Within HSE06, with r2SCAN's spin-orbit correction and a shift set by hand, BaGe4O9 in P321 (wavelength: 193, thickness: 2000, diameter: 50, bias: 3, gap: HSE06, bands: semilocal, shift: 0.98) (remark: with an input set by hand) is found to have a calculated band gap in the photodiode of 6.20 eV. wurtzite ZnTe in P63mc was studied in HSE06, with r2SCAN's spin-orbit correction, where its calculated band gap in the photodiode equals 1.91 eV. Bi3SbS6 in P21/m (wavelength: 355, thickness: 2000, diameter: 50, bias: 3, gap: HSE06, bands: semilocal) was studied in HSE06, with r2SCAN's spin-orbit correction, where its calculated band gap in the photodiode equals 1.50 eV. Within HSE06, with r2SCAN's spin-orbit correction, SnIrSe in P21/c is found to have a calculated band gap in the photodiode of 0.91 eV.